r2SCAN run on Sr2Pa2O7 (strontium protactinium oxide) (Imma) finished: net magnetization = 0.00 μ_B/atom
a search for surface states (r2SCAN) run on Be4Se3S (Pmn2_1) (remark: may differ on a face or cut of like energy) finished: semilocal-DFT surface bandgap = 3.51 eV
r2SCAN run on SrRhAl2 (Cmcm), (010) surface finished: workfunction = 2.03 eV
r2SCAN+rVV10 run on CsAcTe2 (P63/mmc) finished: computed energy band gap = 2.20 eV
r2SCAN run on Nd-Ni-Ga compound NdNiGa (P4/nmm) finished: heat of formation = -0.57 eV per atom
r2SCAN+rVV10 run on CsNb16Si4Te16 (P4/m) finished: ⟨γ⟩_Wulff = 0.20 J/m2, fractional area of the dominant set of symmetry-equivalent faces on the Wulff polyhedron = 63 %, flatness of the Wulff construction = 1, elongation of the equilibrium morphology = 8.29, particle sphericity from the Wulff construction = 0.62, nanoparticle formation energy (size 5 nm) = -0.684 eV per atom
r2SCAN run on V3Mn5Si16 (vanadium manganese silicide) (P222) finished: density = 5.19 g/cm³, cohesive energy = 4.61 eV per atom, DOS at the Fermi level = 0.201 per eV per atom
a learned potential, on a structure that the potential relaxed and DFT didn't run on NaAlTiO4 (sodium aluminum titanium oxide) (Pmmn) finished: V_MLIP (MLIP-relaxed geometry, not DFT-relaxed) = 11.46 Å3/atom, ΔE_f with both energy and relaxation from an ML potential instead of DFT = -3.039 eV per atom, machine-learned force field energy above the hull of competing phases (MLFF-optimised geometry, not optimised by DFT) = 66 meV atom⁻¹